Relaxed structures from a DFT study of these cases:
- an O vacancy with added 2 H near the interface of orthorhombic HfO2(100) on amorphous SiO2
- an O vacancy near the interface of orthorhombic HfO2(100) on amorphous SiO2

They can include metastable forms and reference structures, such as a clean host or a free molecule. Learned potentials proposed many of the starting structures, and made any amorphous part.

A periodic cell (H2Hf50O173Si37, charge +2), relaxed in r2SCAN:
262
Lattice="11.2608 0 0 0.0512 11.2991 0 0 0 25.829" pbc="T T T"
O 11.146 10.236 0.018
O 6.693 1.082 0.139
O 2.855 6.016 0.156
O 4.92 7.649 0.203
O 9.257 1.911 0.316
O 0.319 6.758 0.319
O 7.222 8.842 0.269
O 4.833 4.126 0.432
O 2.434 10.913 0.376
Hf 2.404 1.835 0.924
Hf 9.067 4.112 0.936
Hf 1.074 4.948 0.915
Hf 3.528 9.276 1.039
Hf 11.238 8.579 1.158
Hf 6.791 10.689 1.235
Hf 5.873 2.783 1.348
Hf 4.606 5.877 1.257
Hf 10.422 0.608 1.418
Hf 8.187 7.377 1.385
O 4.217 1.582 1.789
O 10.859 3.686 1.837
O 8.744 10.693 1.75
O 6.542 6.171 1.864
O 1.838 8.418 1.882
O 0.941 1.085 2.446
O 7.67 3.316 2.42
O 2.019 3.387 2.434
O 5.321 10.053 2.402
O 9.887 7.899 2.538
O 8.854 5.582 2.567
O 4.147 7.883 2.631
O 6.467 1.009 2.722
O 3.236 5.564 2.658
O 10.994 10.184 2.663
O 0.724 6.099 2.945
O 7.476 8.602 3.009
O 3.014 10.668 3.037
O 9.764 1.605 3.122
O 5.294 3.955 3.055
Hf 4.591 0.504 3.584
Hf 0.262 2.832 3.586
Hf 7.022 5.086 3.618
Hf 2.408 7.291 3.578
Hf 9.227 9.657 3.68
Hf 5.621 8.552 3.941
Hf 7.917 1.804 3.997
Hf 3.416 4.045 3.989
Hf 10.263 6.274 3.982
Hf 1.256 10.829 3.958
O 3.48 1.941 4.48
O 10.296 4.211 4.517
O 5.786 6.486 4.473
O 1.241 8.736 4.501
O 8.054 11.042 4.535
O 0.505 1.277 5.019
O 9.522 8.07 5.036
O 5.036 10.311 5.033
O 7.267 3.55 5.054
O 2.728 5.795 5.099
O 1.662 3.524 5.213
O 8.421 5.803 5.189
O 3.911 8.045 5.241
O 10.655 10.333 5.242
O 6.136 1.288 5.312
O 4.64 4.232 5.728
O 0.152 6.498 5.726
O 6.9 8.782 5.703
O 2.436 11.024 5.739
O 9.117 2.012 5.766
Hf 2.292 1.779 6.249
Hf 9.063 4.069 6.247
Hf 4.551 6.308 6.233
Hf 0.063 8.589 6.223
Hf 6.815 10.845 6.25
Hf 8.084 7.388 6.549
Hf 10.323 0.621 6.568
Hf 5.832 2.862 6.634
Hf 1.348 5.101 6.608
Hf 3.635 9.625 6.589
O 6.394 6.195 7.098
O 1.893 8.519 7.141
O 4.095 1.731 7.236
O 10.883 3.939 7.166
O 8.627 10.789 7.17
O 0.818 1.121 7.586
O 9.848 7.931 7.629
O 7.607 3.417 7.702
O 3.131 5.622 7.658
O 5.396 10.193 7.69
O 8.757 5.654 7.811
O 4.251 7.929 7.844
O 10.996 10.155 7.795
O 1.973 3.357 7.915
O 6.491 1.139 7.953
O 0.75 6.232 8.329
O 7.493 8.512 8.347
O 9.737 1.719 8.443
O 5.242 3.944 8.415
O 3.068 10.768 8.382
Hf 2.47 7.372 8.821
Hf 9.178 9.7 8.824
Hf 4.715 0.618 8.937
Hf 0.158 2.88 8.899
Hf 6.928 5.198 8.857
Hf 1.214 10.785 9.092
Hf 10.166 6.403 9.15
Hf 7.89 1.917 9.3
Hf 3.413 4.013 9.277
Hf 5.677 8.654 9.252
O 5.674 6.584 9.657
O 1.24 8.744 9.695
O 10.308 4.357 9.848
O 3.542 1.93 10.048
O 8.22 11.194 9.972
O 0.648 1.216 10.09
O 2.715 5.77 10.196
O 9.578 8.151 10.229
O 10.655 10.361 10.317
O 7.263 3.696 10.372
O 8.38 5.957 10.365
O 5.003 10.387 10.352
O 3.803 8.118 10.507
O 6.16 1.421 10.58
O 1.582 3.498 10.593
O 6.945 8.924 10.947
O 4.636 4.28 11.014
O 0.085 6.616 10.998
O 9.089 2.199 11.138
O 2.274 10.828 11.129
Hf 2.101 1.591 11.447
Hf 4.452 6.33 11.377
Hf 0.071 8.696 11.372
Hf 8.985 4.261 11.473
Hf 6.732 10.918 11.626
Hf 9.905 0.416 11.652
Hf 1.194 5.218 11.791
Hf 8.187 7.522 11.815
Hf 5.891 3.041 12.027
O 6.354 6.312 12.12
Hf 3.526 9.49 12.069
H 1.865 8.339 12.169
O 10.79 3.97 12.498
O 0.242 1.458 12.595
O 8.419 11.056 12.611
O 2.96 5.832 12.736
O 9.853 8.147 12.833
O 10.966 10.259 12.872
O 8.738 5.774 12.956
O 6.002 1.253 13.059
O 4.596 7.727 13.063
O 5.176 10.331 13.099
O 3.289 0.804 13.23
O 1.862 3.217 13.236
O 7.421 3.774 13.188
Si 0.234 2.848 13.408
O 4.447 3.285 13.467
Si 6.063 7.186 13.53
O 7.254 8.229 13.515
H 2.718 0.082 13.677
O 0.788 5.853 13.714
Si 4.845 0.465 13.856
O 2.649 9.822 13.94
Si 10.309 9.23 13.978
Si 7.775 5.12 14.124
Si 2.275 6.093 14.253
Si 3.132 3.447 14.353
O 6.421 5.963 14.574
O 0.352 8.628 14.701
O 10.957 2.671 14.865
Si 1.909 8.899 15.049
O 2.899 4.857 15.09
O 2.609 7.436 15.054
O 9.215 9.587 15.101
O 4.805 0.671 15.457
O 2.85 2.309 15.47
O 8.662 4.96 15.451
O 0.389 0.289 15.923
Si 11.003 1.74 16.195
Si 4.099 1.849 16.395
O 9.511 7.325 16.37
O 5.018 3.193 16.503
O 1.885 9.546 16.537
O 9.46 1.516 16.606
Si 9.234 8.912 16.603
Si 9.395 5.745 16.687
O 10.787 4.976 16.995
Si 0.644 10.442 17.085
O 7.462 3.096 17.241
O 0.546 2.595 17.3
O 10.523 9.603 17.328
O 7.828 9.138 17.414
Si 6.019 3.623 17.714
Si 8.632 2.174 17.833
O 3.669 1.406 17.884
Si 11.046 3.793 18.093
O 6.09 5.195 18.112
O 8.628 5.575 18.078
O 1.022 11.222 18.446
O 7.945 0.995 18.681
O 9.681 3.098 18.663
Si 7.1 8.91 18.886
O 5.546 2.791 19.011
Si 7.339 5.816 18.989
O 5.481 9.051 19.149
Si 4.264 1.869 19.346
O 0.681 4.311 19.301
O 7.34 7.382 19.3
O 1.264 6.89 19.652
O 10.033 0.018 19.856
Si 8.447 0.108 19.934
O 7.821 9.946 19.895
Si 0.364 10.928 19.903
O 4.759 0.561 20.123
O 0.514 9.348 20.088
Si 1.159 5.425 20.338
O 3.29 2.664 20.383
O 7.471 5.044 20.393
O 3.075 8.724 20.351
Si 1.544 8.218 20.545
Si 4.684 8.771 20.561
O 2.627 5.106 20.904
O 1.001 0.463 21.086
O 5.082 4.364 21.175
O 8.073 0.886 21.275
O 5.175 7.412 21.303
Si 3.571 3.919 21.41
O 0.169 5.501 21.623
Si 4.712 0.169 21.699
Si 6.585 4.609 21.671
O 5.061 9.894 21.671
O 1.104 7.903 22.079
O 7.224 3.251 22.243
O 3.281 0.445 22.339
Si 7.273 1.657 22.409
Si 1.706 0.67 22.511
O 5.791 1.029 22.537
O 6.493 5.762 22.812
Si 0.446 6.593 22.793
Si 5.452 7.008 22.85
O 3.393 3.689 23.013
O 1.41 2.144 23.118
O 4.069 6.683 23.616
O 10.345 6.755 23.646
O 1.24 10.893 23.626
O 6.161 8.21 23.709
O 8.117 1.408 23.775
O 1.59 6.166 23.844
Si 2.527 2.851 24.095
Si 2.799 6.935 24.617
O 3.324 1.739 24.942
O 2.62 8.465 25.13
Si 10.129 6.428 25.229
Si 5.859 8.677 25.203
Si 1.137 11.072 25.209
Si 7.897 1.925 25.256
O 1.875 3.57 25.464
O 10.621 4.771 25.487
O 7.398 3.423 25.618
O 5.185 10.101 25.6
O 0.581 1.239 25.747
O 8.585 5.884 25.792
O 9.628 7.978 25.82

A periodic cell (H2Hf50O173Si37, charge +1, net moment 1 μB), relaxed in r2SCAN:
262
Lattice="11.2608 0 0 0.0512 11.2991 0 0 0 25.829" pbc="T T T"
O 9.635 7.98 -0.002
O 11.152 10.233 0.026
O 6.698 1.083 0.133
O 2.858 6.019 0.16
O 4.92 7.651 0.207
O 9.265 1.905 0.292
O 0.325 6.761 0.322
O 7.226 8.842 0.264
O 4.847 4.138 0.42
O 2.441 10.921 0.378
Hf 2.406 1.841 0.93
Hf 9.07 4.112 0.938
Hf 1.079 4.952 0.933
Hf 3.538 9.297 1.072
Hf 11.25 8.58 1.17
Hf 6.804 10.692 1.236
Hf 5.877 2.789 1.343
Hf 4.613 5.88 1.266
Hf 10.425 0.613 1.421
Hf 8.194 7.382 1.394
O 8.755 10.697 1.741
O 4.226 1.587 1.771
O 10.863 3.684 1.832
O 6.549 6.183 1.866
O 1.848 8.418 1.889
O 0.952 1.089 2.439
O 7.676 3.317 2.409
O 2.023 3.396 2.424
O 5.326 10.048 2.386
O 9.898 7.898 2.543
O 8.86 5.586 2.569
O 4.154 7.882 2.638
O 6.471 1.01 2.714
O 3.236 5.567 2.659
O 11 10.188 2.665
O 0.73 6.099 2.945
O 5.302 3.97 3.039
O 7.488 8.616 2.999
O 3.023 10.666 3.009
O 9.771 1.613 3.111
Hf 4.599 0.506 3.581
Hf 0.271 2.837 3.593
Hf 7.035 5.091 3.625
Hf 2.419 7.293 3.595
Hf 9.244 9.656 3.693
Hf 5.638 8.553 3.943
Hf 7.926 1.807 3.997
Hf 3.428 4.053 3.998
Hf 10.273 6.275 3.997
Hf 1.267 10.834 3.959
O 3.486 1.953 4.446
O 10.303 4.214 4.509
O 5.805 6.489 4.475
O 1.257 8.743 4.503
O 8.075 11.049 4.52
O 0.512 1.281 5.005
O 7.278 3.555 5.044
O 9.538 8.073 5.04
O 5.053 10.311 5.001
O 2.741 5.8 5.106
O 1.673 3.533 5.205
O 8.436 5.805 5.199
O 3.928 8.044 5.239
O 10.677 10.335 5.247
O 6.159 1.291 5.299
O 4.66 4.243 5.719
O 0.17 6.505 5.727
O 6.925 8.783 5.686
O 2.462 11.038 5.704
O 9.127 2.016 5.754
Hf 2.305 1.787 6.246
Hf 4.567 6.317 6.247
Hf 0.079 8.597 6.243
Hf 9.075 4.07 6.263
Hf 6.835 10.847 6.251
Hf 10.326 0.623 6.58
Hf 5.851 2.864 6.63
Hf 1.364 5.108 6.627
Hf 8.101 7.398 6.568
Hf 3.647 9.637 6.582
O 6.407 6.211 7.112
O 1.91 8.521 7.144
O 4.123 1.741 7.167
O 10.897 3.954 7.155
O 8.645 10.776 7.162
O 0.831 1.129 7.566
O 9.873 7.929 7.63
O 5.405 10.191 7.619
O 7.62 3.428 7.702
O 3.154 5.632 7.669
O 8.768 5.663 7.825
O 4.271 7.936 7.844
O 11.008 10.164 7.813
O 6.508 1.149 7.948
O 1.989 3.37 7.894
O 0.773 6.235 8.347
O 7.515 8.521 8.341
O 3.078 10.785 8.329
O 9.733 1.739 8.415
O 5.265 3.949 8.409
Hf 2.501 7.391 8.839
Hf 4.723 0.629 8.916
Hf 0.177 2.865 8.895
Hf 6.942 5.198 8.875
Hf 9.205 9.706 8.856
Hf 1.241 10.795 9.121
Hf 10.182 6.408 9.166
Hf 5.7 8.66 9.25
Hf 7.898 1.913 9.323
Hf 3.445 4.014 9.271
O 5.672 6.562 9.688
O 1.269 8.731 9.717
O 10.316 4.348 9.841
O 3.542 1.981 9.919
O 8.255 11.214 9.951
O 0.618 1.221 10.069
O 2.719 5.782 10.226
O 9.594 8.143 10.227
O 5.155 10.407 10.2
O 7.273 3.702 10.39
O 8.39 5.959 10.381
O 10.691 10.343 10.358
O 3.829 8.122 10.534
O 6.157 1.439 10.607
O 1.595 3.517 10.556
O 4.616 4.274 11.045
O 0.069 6.564 11.046
O 6.97 8.906 10.956
O 2.386 10.904 10.997
O 9.119 2.208 11.145
Hf 2.195 1.552 11.441
Hf 4.47 6.343 11.413
Hf 0.14 8.671 11.437
Hf 9.007 4.263 11.472
Hf 6.689 10.916 11.644
Hf 9.944 0.417 11.655
Hf 1.256 5.169 11.709
Hf 8.207 7.539 11.819
Hf 5.898 3.031 12.087
O 6.382 6.315 12.143
Hf 3.297 9.414 12.177
H 1.821 8.106 12.307
O 10.835 4.017 12.508
O 0.314 1.487 12.576
O 8.435 11.023 12.56
O 2.891 5.833 12.794
O 9.877 8.144 12.883
O 10.971 10.296 12.938
O 3.449 1.143 12.955
O 8.79 5.784 12.978
O 5.064 10.386 12.989
O 6.074 1.258 13.118
O 1.879 3.379 13.248
O 7.478 3.774 13.194
O 4.59 7.64 13.172
Si 0.293 2.867 13.382
O 7.266 8.237 13.532
O 4.563 3.488 13.574
Si 6.093 7.174 13.563
Si 4.738 0.531 13.733
O 0.781 5.93 13.884
Si 10.291 9.269 14.002
O 2.611 9.793 14.028
Si 7.82 5.113 14.127
H 0.066 6.506 14.182
Si 2.37 6.15 14.336
Si 3.176 3.504 14.352
O 6.487 5.96 14.608
O 10.987 2.693 14.834
O 0.307 8.598 14.763
Si 1.866 8.926 15.137
O 9.185 9.607 15.122
O 2.918 4.894 15.157
O 2.576 7.458 15.205
O 4.699 0.66 15.366
O 2.821 2.358 15.439
O 8.719 4.95 15.457
O 0.345 0.297 15.937
Si 11 1.772 16.163
Si 4.058 1.821 16.339
O 9.49 7.334 16.389
O 5.004 3.151 16.496
O 9.448 1.577 16.559
Si 9.184 8.924 16.612
O 1.799 9.552 16.633
Si 9.373 5.753 16.717
O 10.783 5.021 17.046
Si 0.564 10.479 17.126
O 0.537 2.624 17.279
O 7.447 3.106 17.255
O 7.763 9.121 17.404
O 10.44 9.64 17.37
Si 5.986 3.595 17.708
O 3.634 1.389 17.846
Si 8.628 2.181 17.811
Si 11.04 3.798 18.102
O 6.042 5.168 18.121
O 8.581 5.572 18.086
O 0.912 11.296 18.474
O 7.976 0.964 18.633
O 9.674 3.095 18.661
Si 7.04 8.901 18.875
O 5.524 2.752 19.003
Si 7.285 5.804 18.99
O 5.425 9.046 19.142
Si 4.221 1.849 19.312
O 0.669 4.294 19.324
O 7.278 7.372 19.291
O 1.236 6.884 19.655
Si 8.393 0.099 19.93
O 7.756 9.943 19.88
Si 0.313 10.935 19.937
O 10.025 11.271 19.972
O 4.7 0.544 20.107
O 0.512 9.354 20.055
Si 1.147 5.42 20.348
O 3.262 2.664 20.354
O 7.444 5.044 20.398
O 3.048 8.715 20.368
Si 1.516 8.216 20.543
Si 4.655 8.773 20.57
O 2.623 5.11 20.895
O 0.962 0.467 21.11
O 7.966 0.913 21.23
O 5.066 4.349 21.165
O 5.16 7.42 21.309
Si 3.552 3.908 21.394
O 0.167 5.496 21.639
Si 4.674 0.175 21.69
Si 6.559 4.613 21.677
O 5.04 9.902 21.67
O 1.057 7.917 22.072
O 3.245 0.444 22.332
O 7.2 3.264 22.266
Si 7.222 1.668 22.409
Si 1.676 0.674 22.529
O 5.734 1.056 22.531
O 6.468 5.767 22.812
Si 0.433 6.599 22.803
Si 5.437 7.019 22.858
O 3.37 3.679 22.995
O 1.384 2.149 23.127
O 4.056 6.695 23.621
O 1.226 10.889 23.636
O 10.333 6.755 23.652
O 6.154 8.218 23.71
O 8.087 1.395 23.756
O 1.589 6.191 23.843
Si 2.513 2.853 24.098
Si 2.794 6.952 24.634
O 3.315 1.74 24.931
O 2.617 8.479 25.141
Si 7.9 1.922 25.244
Si 10.131 6.429 25.24
Si 5.857 8.681 25.211
Si 1.14 11.07 25.221
O 1.875 3.578 25.464
O 10.627 4.776 25.489
O 7.408 3.423 25.603
O 5.187 10.107 25.598
O 0.584 1.24 25.746
O 8.588 5.886 25.796

A periodic cell (H2Hf50O173Si37), relaxed in r2SCAN:
262
Lattice="11.2608 0 0 0.0512 11.2991 0 0 0 25.829" pbc="T T T"
O 11.145 10.227 0.025
O 6.689 1.071 0.13
O 2.852 6.013 0.179
O 4.913 7.639 0.216
O 9.256 1.898 0.29
O 0.314 6.758 0.328
O 7.216 8.841 0.259
O 4.843 4.138 0.409
O 2.433 10.915 0.387
Hf 2.392 1.838 0.94
Hf 9.058 4.108 0.936
Hf 1.068 4.948 0.942
Hf 3.527 9.29 1.085
Hf 11.234 8.577 1.176
Hf 6.791 10.685 1.246
Hf 5.863 2.784 1.339
Hf 4.604 5.866 1.285
Hf 10.412 0.61 1.427
Hf 8.181 7.38 1.392
O 8.743 10.697 1.736
O 4.212 1.587 1.776
O 10.849 3.673 1.827
O 6.543 6.179 1.861
O 1.832 8.416 1.887
O 0.938 1.083 2.443
O 7.659 3.312 2.403
O 2.005 3.391 2.421
O 5.305 10.047 2.393
O 9.879 7.896 2.541
O 8.849 5.58 2.556
O 4.135 7.877 2.64
O 6.454 1.007 2.711
O 3.213 5.561 2.664
O 10.982 10.186 2.668
O 0.71 6.092 2.94
O 5.281 3.98 3.022
O 7.466 8.622 2.988
O 3.006 10.661 3.019
O 9.754 1.607 3.109
Hf 4.584 0.505 3.595
Hf 0.253 2.831 3.599
Hf 7.022 5.09 3.624
Hf 2.4 7.29 3.603
Hf 9.226 9.654 3.701
Hf 7.907 1.8 4.001
Hf 3.409 4.048 4.006
Hf 10.253 6.271 3.998
Hf 5.616 8.558 3.953
Hf 1.248 10.827 3.972
O 3.464 1.95 4.447
O 10.278 4.206 4.497
O 5.786 6.49 4.462
O 1.227 8.732 4.495
O 8.05 11.045 4.515
O 0.491 1.278 5.011
O 7.256 3.548 5.038
O 9.511 8.069 5.026
O 5.025 10.314 5.016
O 2.716 5.796 5.103
O 1.651 3.53 5.197
O 8.414 5.801 5.177
O 3.906 8.045 5.237
O 6.138 1.287 5.29
O 10.664 10.326 5.258
O 4.639 4.238 5.711
O 0.145 6.496 5.723
O 6.895 8.79 5.674
O 2.432 11.03 5.711
O 9.106 2.002 5.751
Hf 4.543 6.315 6.244
Hf 2.278 1.785 6.26
Hf 9.048 4.057 6.257
Hf 0.053 8.588 6.257
Hf 6.817 10.854 6.268
Hf 10.304 0.615 6.604
Hf 5.828 2.854 6.644
Hf 1.341 5.102 6.632
Hf 8.065 7.402 6.556
Hf 3.615 9.639 6.603
O 10.877 3.953 7.138
O 6.371 6.213 7.097
O 1.889 8.494 7.129
O 8.635 10.751 7.14
O 4.103 1.712 7.162
O 0.822 1.115 7.582
O 9.841 7.904 7.594
O 5.384 10.196 7.644
O 7.598 3.412 7.698
O 3.131 5.634 7.66
O 8.697 5.642 7.771
O 4.251 7.941 7.84
O 6.489 1.15 7.935
O 1.976 3.368 7.876
O 10.981 10.156 7.855
O 7.49 8.523 8.315
O 3.039 10.762 8.35
O 9.729 1.699 8.407
O 5.23 3.942 8.399
O 0.752 6.214 8.364
Hf 2.509 7.371 8.842
Hf 4.71 0.633 8.928
Hf 0.173 2.857 8.909
Hf 6.894 5.191 8.885
Hf 9.178 9.71 8.887
Hf 10.107 6.326 9.087
Hf 1.205 10.784 9.178
Hf 7.91 1.926 9.338
Hf 3.406 4.027 9.298
Hf 5.686 8.668 9.254
O 10.162 4.246 9.719
O 5.636 6.586 9.657
O 1.243 8.701 9.681
O 3.515 1.99 9.899
O 8.175 11.203 9.869
O 0.602 1.22 10.094
O 9.579 8.096 10.146
O 2.751 5.797 10.217
O 8.32 5.965 10.343
O 5.069 10.402 10.254
O 7.265 3.707 10.395
O 10.696 10.278 10.483
O 6.126 1.456 10.571
O 1.57 3.564 10.551
O 3.79 8.168 10.562
O 6.977 8.926 10.902
O 4.628 4.285 11.036
O 10.986 6.323 11.018
O 2.394 10.937 11.015
O 9.097 2.2 11.171
Hf 0.143 8.329 11.332
Hf 4.459 6.379 11.422
Hf 2.196 1.631 11.451
Hf 9.037 4.294 11.463
Hf 6.724 10.957 11.598
Hf 10.024 0.424 11.751
Hf 1.265 5.323 11.839
H 1.627 7.245 11.779
Hf 8.232 7.583 11.8
Hf 5.925 3.082 12.08
O 6.376 6.378 12.126
Hf 3.46 9.604 12.158
H 1.568 9.095 12.286
O 0.389 1.594 12.535
O 10.818 4.038 12.516
O 8.41 11.029 12.493
O 9.896 8.446 12.769
O 3.515 1.106 12.904
O 3.083 5.824 12.859
O 8.799 5.891 12.966
O 5.176 10.432 13.025
O 6.14 1.316 13.098
O 4.627 7.806 13.088
O 1.943 3.391 13.223
O 7.49 3.874 13.178
Si 0.338 2.939 13.389
O 10.802 10.786 13.358
Si 6.099 7.275 13.522
O 7.292 8.316 13.478
O 4.599 3.478 13.597
Si 4.819 0.597 13.735
O 0.837 5.916 13.764
Si 10.31 9.438 14.035
O 2.775 9.835 14.036
Si 7.829 5.216 14.111
Si 2.322 6.134 14.326
Si 3.203 3.556 14.362
O 6.493 6.075 14.587
O 0.368 8.739 14.674
O 11.074 2.703 14.85
O 2.599 7.478 15.137
Si 1.928 8.957 15.078
O 2.907 4.906 15.2
O 9.168 9.541 15.176
O 4.776 0.722 15.363
O 2.857 2.371 15.422
O 8.695 5.007 15.456
O 0.422 0.305 15.985
Si 11.055 1.767 16.165
Si 4.091 1.86 16.332
O 9.49 1.586 16.538
O 5.021 3.195 16.523
O 9.579 7.322 16.477
O 1.872 9.543 16.602
Si 9.412 5.742 16.72
Si 9.248 8.901 16.659
O 10.792 4.958 17.042
Si 0.647 10.457 17.129
O 0.571 2.592 17.32
O 7.472 3.094 17.257
O 10.512 9.638 17.388
O 7.833 9.098 17.473
Si 6.021 3.6 17.728
O 3.665 1.404 17.834
Si 8.655 2.159 17.793
Si 11.051 3.763 18.118
O 8.621 5.553 18.102
O 6.086 5.166 18.163
O 1.014 11.229 18.505
O 7.995 0.932 18.602
O 9.687 3.055 18.678
Si 7.092 8.881 18.923
O 5.561 2.739 19.017
Si 7.341 5.792 19.021
O 5.468 9.012 19.161
Si 4.245 1.846 19.304
O 0.665 4.277 19.347
O 7.337 7.357 19.36
O 1.236 6.869 19.67
Si 8.425 0.103 19.918
O 7.774 9.95 19.932
Si 0.343 10.914 19.941
O 10.059 11.276 19.928
O 4.697 0.524 20.093
O 0.497 9.332 20.12
O 3.056 8.7 20.349
O 3.291 2.659 20.353
O 7.485 5.022 20.428
Si 1.15 5.404 20.361
Si 1.527 8.198 20.557
Si 4.663 8.75 20.567
O 2.629 5.096 20.905
O 0.969 0.458 21.122
O 8.021 0.955 21.208
O 5.082 4.354 21.171
O 5.149 7.399 21.322
Si 3.57 3.9 21.397
Si 4.68 0.16 21.675
Si 6.574 4.607 21.694
O 0.174 5.479 21.656
O 5.032 9.885 21.668
O 1.107 7.884 22.095
O 3.262 0.445 22.335
O 7.196 3.257 22.299
Si 7.245 1.658 22.4
Si 1.69 0.669 22.535
O 5.764 1.027 22.498
O 6.476 5.764 22.826
Si 0.449 6.58 22.819
Si 5.431 7.005 22.871
O 3.388 3.664 22.999
O 1.395 2.145 23.131
O 4.054 6.67 23.635
O 1.238 10.885 23.643
O 10.342 6.755 23.655
O 6.136 8.214 23.716
O 8.09 1.371 23.758
O 1.59 6.16 23.868
Si 2.521 2.849 24.106
Si 2.794 6.938 24.65
O 3.316 1.734 24.942
O 2.617 8.468 25.141
Si 7.892 1.909 25.243
Si 10.125 6.427 25.242
Si 5.841 8.674 25.219
Si 1.135 11.066 25.228
O 1.874 3.575 25.466
O 10.618 4.774 25.49
O 7.4 3.411 25.593
O 5.17 10.098 25.606
O 0.576 1.236 25.747
O 8.579 5.883 25.788
O 9.625 7.978 25.824
